DFT results

With hybrid DFT (HSE06), we obtain for lead at the cadmium position (PbCd) in Cd1 Te1 (total spin moment of 1 μB in the +1 charge state and 0 μB in the 0 charge state) (remark: such values missed their lab check) a relaxation energy (charge +1, from the geometry of charge 0) of 0.20 eV, a Huang Rhys factor (charge +1, from the geometry of charge 0) of 16, an effective phonon energy (charge +1, along the +1/0 configuration coordinate) of 12 meV, a relaxation energy (charge 0, from the geometry of charge +1) of 0.22 eV, a Huang Rhys factor (charge 0, from the geometry of charge +1) of 17 and an effective phonon energy (charge 0, along the +1/0 configuration coordinate) of 12 meV.
With DFT (r2SCAN), we obtain for substitutional Cu on the Si site at the C-core 90° Shockley partial in cubic C1 Si1 in F-43m (Burgers vector 1/6⟨112⟩, line along ⟨110⟩, glide plane (111), core structure: glide set, with the double-period reconstruction, one defect per 12.3 Å of line) (remark: this method missed its lab check in Si) a binding energy to the dislocation (positive if they attract, charge 0) of 1.62 eV, a binding energy to the dislocation (positive if they attract, charge +1) of 1.82 eV and a binding energy to the dislocation (positive if they attract, charge -1) of 1.77 eV.
Calculations on hafnium diffusing by the vacancy mechanism in trigonal N1 Nb2 in P-31m (substitutional on the Nb site, paired with V_Nb) with DFT (r2SCAN) (remark: not checked against measurements; activation energies built on it missed their lab check) yield a migration barrier (within the (001) plane) of 3.14 eV, a upper bound on the migration barrier (in all three dimensions) of 3.75 eV and a top of the highest hop in which the guest moves (above the lowest guest-vacancy pair) of 3.03 eV.
With r²SCAN on HSE06 geometries, we obtain for a complex of hafnium at the aluminum position and the nitrogen vacancy (HfAl–VN) in Al1 N1 (charge +1, spin 1/2, about Cs symmetry, nucleus: Al with 3 N at 1.86 to 1.89 Å, 2.98 Å from the atom with the most spin) a quadrupole coupling eQVzz/h of ²⁷Al of 13.4 MHz and a net spin on the atom (in its Voronoi cell) of 0.031 electrons.
Calculations on C* on Rh(211) with 16.9 pre-adsorbed O* per nm² (simulation cell of 1.07 nm² in the surface plane) with rev-vdW-DF2 (remark: the surface itself rearranges; the layer has a lower arrangement that the search missed; may include a further rebuilding of the surface; the layer is metastable) yield a shortest bond from adsorbate C to surface Rh of 1.91 Å.
Calculations on the second reaction intermediate (IM2) in the aqueous-phase Zr–O scission of the ZrO2 model cluster Zr(OH)3-OZr(OH)3 by HF (6 further explicit waters, etchant at 1 mol/L, a path on which the metal first binds the new group; at this point: with the bond whole and a new group other than water on the metal) with ωB97M-V/SMD//B3LYP-D4 yield a Zr-O Wiberg bond order (bond to the leaving group) of 0.48, an intrinsic atomic orbital charge on the central Zr of 1.77 e, an intrinsic atomic orbital charge on the leaving O of -0.83 e and a Zr-F Wiberg bond order (new bond) of 0.63.
With rev-vdW-DF2, we obtain for the band of the bend of CH bonded to two C and Ru (mixed with the C-C stretch of CH bonded to two C and Ru; the 3rd highest in wavenumber of 6 such; 3 modes per cell) at the reacting site after the step RuCp2 → C10H9Ru* + H* (RuCp2 dissociates at a C-H bond of a ring) on adsorbate-free Ru(0001) (lateral cell size 1.0 nm²) (remark: not checked against measurements; the product may have lower forms) an infrared intensity (per cell, field normal to the surface) of 0.4 km/mol.
Calculations on an H atom (of a hydroxyl; nearest O at 0.968 and 3.02 Å; its O has Zn at 2.02 Å (which has 4 O), Zn at 2.10 Å (4 O), Zn at 2.10 Å (4 O)) at an O vacancy holding two H (charge +2; as one H on metal and a hydroxyl; the missing O was bonded to 1 Ga and 3 Zn; nearest metals Ga at 1.8 Å, Zn at 1.9 Å, Zn at 2.5 Å, Ga at 3.2 Å and Zn at 3.2 Å) in gallium zinc oxide (amorphous, 1 Ga per 5 Zn) with HSE06 on r²SCAN geometries (remark: such values missed their lab check, which had only other elements; a learned potential made the glass) yield a quadrupole coupling C_Q of ²H of 0.302 MHz and a field-gradient asymmetry η of 0.02.
Calculations on the ligand transfer F* + AlCl(CH3)2 → CH3* + AlFCl(CH3), which hands CH3 to a top Ga atom (originally bonded to 3 F and 2 O; already with 2 CH3 in place of as many F; already 2.8 Å from its original site) on fluorinated β-Ga2O3 (010) surface with an F coverage of 11.6 nm⁻² (lateral cell area of 1.37 nm²) with RPBE//r²SCAN+rVV10 (remark: not checked against measurements; other bonds change too; the surface is metastable, as it has a lower form) yield a reaction energy (from the separated reactants to the separated products) of -0.64 eV.
With PBEsol on r²SCAN geometries, we obtain for one impact of a neutral 50 eV Ar atom on bare α-quartz SiO2(0001), siloxane-reconstructed (incident along the normal, aimed at a point 0.1 Å from the highest Si atom, on a line that passes 1.57 Å from O at the top and 1.51 Å from O 0.1 Å below the top, slab at 0 K, at the moment of the greatest force on the projectile) (remark: not checked against measurements; one trajectory, not a mean) a potential energy (relative to the slab at rest and the projectile far away) of 28.97 eV.
Calculations on a complex of carbon at the oxygen position and hafnium at the zirconium position (CO–HfZr) in baddeleyite (ZrO2) (charge -1, spin 1/2, on the O site with 4 Zr at a mean 2.21 Å, about C1 symmetry, nucleus: O with 1 Hf at 2.15 Å and 3 Zr at 2.19 to 2.26 Å, 2.69 Å from the atom with the most spin) with hybrid DFT (HSE06) (remark: this charge is never the stable one) yield an isotropic ¹⁷O hyperfine coupling a of -9.08 MHz, an axial ¹⁷O hyperfine coupling b (A∥ = a + 2b) of -4.94 MHz, a quadrupole coupling eQVzz/h of ¹⁷O of -0.69 MHz, a field-gradient asymmetry η of 0.54, a net spin on the atom (in its Voronoi cell) of 0.031 electrons and a net s spin on the atom (in its PAW sphere) of 0.001 electrons.
Calculations on an In atom (bonded to 6 O; 3.99 Å from the defect) at an O vacancy with one H 4.1 Å away (charge +1; as H on metal; the missing O was bonded to 4 In; the metals nearest to the vacant site are In at 2.2 Å, In at 2.3 Å, In at 2.5 Å, In at 2.7 Å and Zn at 2.9 Å) in indium zinc oxide (amorphous, 5 In per 1 Zn) with LAK on r²SCAN geometries (remark: such values missed their lab check, which had only other elements; a learned potential made the glass) yield a quadrupole coupling C_Q of ¹¹⁵In of -102 MHz.
Calculations on the aqueous cleavage of the Ge-Ge bond of GeH3-GeH3 (a cluster model of germanium) by water (helped by H3PO4) (3 further explicit waters, etchant at 1 mol/L, an alternative to the lowest path found, direct path with no adduct) with PBE0-D3(BJ)/SMD//B3LYP-D4 (remark: this method missed its lab check; ωB97M-V's barriers for Ge and SiGe are far above those from measured etch rates) yield a Gibbs energy barrier at 25 °C (largest rise from the reactants or any minimum reached first) of 180.0 kJ/mol.
Calculations on cobalt at the titanium position (CoTi) in rutile TiO2 (charge +2, spin 3/2, about Cs symmetry, nucleus: Co with 6 O at 1.81 to 1.91 Å, part of the defect, 1.83 Å from the atom with the most spin) with DD-PBE0 on HSE06 geometries (remark: not checked against measurements; a lower, rearranged state exists) yield a quadrupole coupling eQVzz/h of ⁵⁹Co of 84.2 MHz.
Calculations on the reaction Si(CH3)2(OCH(CH2N(CH3)2)(CH3))* → dmap* + Si(CH3)2* on Ni(111) (dmap: 1-dimethylamino-2-propoxide) with RPBE//rev-vdW-DF2 yield an activation barrier from the adsorbed reactant of 0.85 eV.
With harmonic transition-state theory on r²SCAN+rVV10//rev-vdW-DF2, we obtain for the reaction Al(CH3CH(CH2)CH3)2* + ZrCl4* → Al(CH3CH(CH2)CH3)2Cl* + ZrCl3* on Al-terminated D023-ZrAl3(110) (remark: the same calculation in rev-vdW-DF2 missed its lab check on barriers; further bonds break past the saddle) a log10 of the forward rate constant in s⁻¹ (200 °C, per site at unit coverages) of 0.7, a log10 of the forward rate constant in s⁻¹ (300 °C, per site at unit coverages) of 2.8, a log10 of the forward rate constant in s⁻¹ (400 °C, per site at unit coverages) of 4.3 and a log10 of the backward rate constant in s⁻¹ (300 °C, per site at unit coverages) of 8.2.